[r2SCAN] Ba2Pt4GeSb3 [P-4m2], +2.4% biaxial strain in the (110) plane, other dimensions held (remark: doubtful): electronic DOS in a window of about ±0.2 eV centered on the Fermi energy = 0.555 states/eV per atom
[PBEsol] orthorhombic perovskite SrMoO3 [Imma], -0.75% uniaxial strain along [001] (remark: doubtful): electronic DOS in a window of about ±0.2 eV centered on the Fermi energy = 0.383 states/eV per atom
[rSCAN] Co3Pt2PdNi2 [Pmmm]: electronic DOS in a window of about ±0.2 eV centered on the Fermi energy = 0.819 states/eV per atom, spin polarisation in the vicinity of the Fermi level = -63.50 %, max. atomic spin moment m_s = 2.125 μB
[HISS] MnFe [P6mm]: electronic DOS in a window of about ±0.2 eV centered on the Fermi energy = 0.315 states/eV per atom, spin polarisation in the vicinity of the Fermi level = -33.32 %, max. atomic spin moment m_s = 4.041 μB
[PBEsol] Zr3Ti2VPd2 [C2]: electronic DOS in a window of about ±0.2 eV centered on the Fermi energy = 1.187 states/eV per atom
[PBEsol] Nd2Co2Al [Immm] (remark: doubtful: the average over energy may be far from the value at the Fermi level itself, and can even change the other way): electronic DOS in a window of about ±0.2 eV centered on the Fermi energy = 2.817 states/eV per atom
[PBEsol] IrCu4Ag [P3m1], +3% uniaxial strain along [11-20] (remark: doubtful: the average over energy may be far from the value at the Fermi level itself, and can even change the other way): electronic DOS in a window of about ±0.2 eV centered on the Fermi energy = 0.539 states/eV per atom
[PBEsol] Zr4Au [C2/m]: electronic DOS in a window of about ±0.2 eV centered on the Fermi energy = 1.078 states/eV per atom
[vdW-DF-cx] ordered Sn0.5Si0.5As [I-42d]: electronic DOS in a window of about ±0.2 eV centered on the Fermi energy = 0.087 states/eV per atom
[vdW-DF-cx] Ta3Zn [Pm-3n] (remark: doubtful): electronic DOS in a window of about ±0.2 eV centered on the Fermi energy = 1.286 states/eV per atom
[LAK] Mo2ZnN [P63/mmc]: electronic DOS in a window of about ±0.2 eV centered on the Fermi energy = 0.349 states/eV per atom
[r2SCAN] W4Mo3 [R-3m], +1.2% biaxial strain in the (0001) plane: electronic DOS in a window of about ±0.2 eV centered on the Fermi energy = 0.462 states/eV per atom, strain energy = 6.851 meV per atom, avg. in-plane stress (+ = tension) = 5.774 GPa
[r2SCAN] Ir2NiCu2Al5 [Cm], -1.5% biaxial strain in the (010) plane: electronic DOS in a window of about ±0.2 eV centered on the Fermi energy = 0.369 states/eV per atom, strain energy = 6.108 meV per atom, avg. in-plane stress (+ = tension) = -4.776 GPa
[r2SCAN] MoCoSi [F-43m]: electronic DOS in a window of about ±0.2 eV centered on the Fermi energy = 1.002 states/eV per atom, Fermi velocity averaged over the Fermi surface = 1.982 10⁵ m/s, spin polarisation in the vicinity of the Fermi level = 86.21 %, arithmetic mean of the Voigt and Reuss shear moduli = 88.57 GPa, Young's modulus E in the Hill approximation = 234.2 GPa, max. atomic spin moment m_s = 0.463 μB
[PBEsol] PtCoAl [C2/m]: electronic DOS in a window of about ±0.2 eV centered on the Fermi energy = 0.899 states/eV per atom, spin polarisation in the vicinity of the Fermi level = -61.35 %, arithmetic mean of the Voigt and Reuss shear moduli = 84.99 GPa, Young's modulus E in the Hill approximation = 224.2 GPa, max. atomic spin moment m_s = 1.379 μB, Poisson's ratio (Voigt–Reuss–Hill average) = 0.319
[LDA] La6GePb2 [Amm2], on the lattice of La6GeSb2: electronic DOS in a window of about ±0.2 eV centered on the Fermi energy = 0.934 states/eV per atom